- half-Heusler TiPtGe (F-43m), +1.6% uniaxial strain along [001]: PBEsol (remark: without LO-TO splitting) top zone-centre optical mode 249 cm-1
- LiHTa2O6 (R3): PET-OMAD-S (machine-learned potential) minimum optical phonon frequency ω_min at the Γ point (imaginary modes negative) -1372 cm-1
- monoclinic TaWMo6 (Pm), (001)-plane biaxial strain: +0.5%: PBEsol electronic density of states near the Fermi level (within about 0.2 eV) 0.550 states/eV per atom, total energy per atom referenced to zero strain 0.905 meV atom⁻¹, average in-plane stress (tensile positive) 2.161 GPa
- CdCl2 (R-3m): rev-vdW-DF2 minimum optical phonon frequency ω_min at the Γ point (imaginary modes negative) 127.8 cm-1
- hcp iridium (P63/mmc): MEAM (force field) (remark: without LO-TO splitting) top zone-centre optical mode 275 cm-1
- PdNi6 (Immm), +1.6% biaxial strain in the (010) plane: PBEsol cell parameter a 2.568 angstrom, cell length b 3.385 angstrom, lattice constant c 17.96 angstrom, mass per unit volume 9.752 g/cc, average nearest-neighbour interatomic distance 2.459 angstrom, shortest Ni nearest-neighbour distance 2.440 angstrom
- CaTiO3 (R3m): BLYP hole conductivity effective mass (directional harmonic mean) 1.317 m₀
- hexagonal KI (potassium iodide) (P63/mmc), P = 1 GPa: PBE+D3 bulk modulus 15 GPa; vs lab value: KI (Fm-3m) at ambient pressure: bulk modulus 11.7 GPa
- tetragonal ScYAl2As4 (I4/mmm): PBEsol electronic density of states near the Fermi level (within about 0.2 eV) 0.257 states/eV per atom
- monoclinic ordered In0.5GaAl0.5O3 (Cm): LDA electron band mass 0.24 m₀
- trigonal InBSb2 (P3m1): PET-OMat-S (machine-learned potential) elastic constant C44 17.65 GPa
- monoclinic Ag6GeWS8 (Pm): PBEsol mean bond length between the W site and its 4 nearest neighbours 2.217 angstrom
- orthorhombic ordered Sr0.5Ca0.5ZrO3 (Imm2): LDA cell parameter a 5.724 angstrom, cell length b 7.987 angstrom, lattice constant c 5.697 angstrom, mass per unit volume 5.179 g/cc, average nearest-neighbour interatomic distance 2.130 angstrom, shortest O nearest-neighbour distance 2.066 angstrom
- W4SeS7 (R3m), -0.5% biaxial strain in the (0001) plane: PBE+D3(BJ) calculated VBM–CBM gap 0.91 eV
- Hf2GeSiO8 (I-4): HSE06@PBE calculated VBM–CBM gap 6.43 eV
- rhombohedral TiCoNiSi3 (R3m): PET-OMat-S (machine-learned potential) G_VRH 60.08 GPa, E_VRH 159.2 GPa, elastic constant C11 230.4 GPa, elastic constant C12 124.5 GPa, elastic constant C13 101.8 GPa, elastic constant C33 245.9 GPa
- GaAl4As5 (R3m): PBEsol (remark: doubtful) low-frequency dielectric constant 12.3
- monoclinic ordered InP0.5As0.25Sb0.25 (Cm): PBE cell parameter a 14.53 angstrom, cell length b 4.372 angstrom, lattice constant c 7.573 angstrom, mass per unit volume 5.034 g/cc, average nearest-neighbour interatomic distance 2.630 angstrom, interaxial angle β in the conventional cell 100.0 degrees
- Hf3S5Se, 2D sheet: optB86b-vdW E_vac − E_CBM 5.21 eV
- SnTi2SiO8 (Cmm2): HSEsol calculated VBM–CBM gap 3.33 eV
- Mo2CrN3 (Cmc21), -1.2% biaxial strain in the (001) plane: PBEsol electronic density of states near the Fermi level (within about 0.4 eV) 0.612 states/eV per atom, total energy per atom referenced to zero strain 5.435 meV atom⁻¹, average in-plane stress (tensile positive) -8.219 GPa
- monoclinic ordered Sn0.5Ge0.5Se0.5Te0.5 (Pm), under +1.8% shear between [100] and [010]: rev-vdW-DF2 (remark: doubtful) electron band mass 0.23 m₀
- half-Heusler HfPtSn: LDA low-frequency dielectric constant 19.6
- Si4C3Ge (Pm): PBEsol shortest Si nearest-neighbour distance 1.855 angstrom, longest Si bond length in the first coordination shell 2.282 angstrom
- trigonal Mn3S2Te (P3m1): SevenNet-0 (machine-learned potential) (remark: not the ground state) G_VRH 15.23 GPa, E_VRH 41.86 GPa, elastic constant C11 78.66 GPa, elastic constant C12 45.89 GPa, elastic constant C13 42.29 GPa, elastic constant C33 80.27 GPa
- tetragonal TlInClBr (P4mm), uniaxial strain ε = +2% along [001]: LDA electron band mass 0.15 m₀
- Ag6SiMoO8 (R3), +1.5% biaxial strain in the (10-10) plane: PBE average volume per atom 15.9 Å^3/atom
- tetragonal VHfCN (P4/mmm), (001)-plane biaxial strain: +2%: PBE cell parameter a 3.220 angstrom, lattice constant c 4.290 angstrom, mass per unit volume 9.537 g/cc, average nearest-neighbour interatomic distance 2.145 angstrom, shortest C nearest-neighbour distance 2.145 angstrom, longest C bond length in the first coordination shell 2.277 angstrom
- rhombohedral Zn3InGaO6 (R3m): r2SCAN hole conductivity effective mass (directional harmonic mean) 0.850 m₀
- SrSi2 (P4132): r2SCAN (remark: without LO-TO splitting) top zone-centre optical mode 411 cm-1
- rhombohedral MgSiO3 (magnesium metasilicate) (R32): r2SCAN minimum optical phonon frequency ω_min at the Γ point (imaginary modes negative) 235.8 cm-1
- Cu3TaTe3Se (R3m), +1.2% biaxial strain in the (10-10) plane: PBEsol lattice constant c 10.32 angstrom, mass per unit volume 6.976 g/cc, average nearest-neighbour interatomic distance 2.490 angstrom, longest Cu bond length in the first coordination shell 2.956 angstrom